First-principles data

We ran HISS on the (110) face of Pt$_3$Ni$_7$ (Pmm2, orthorhombic) (film 4.2 angstroms in thickness) and found that its calculated band gap is 0.00 eV.